Task: estimate the rSCAN result for scandium tantalum niobium oxide (Sc₂TaNbO₈) (space group Cm) (remark: doubtful: it includes the strain energy of another functional's geometry).
Answer: enthalpy of mixing ΔH_mix from the Cmc21 end members ScTaO₄ and ScNbO₄ 0.679 meV atom⁻¹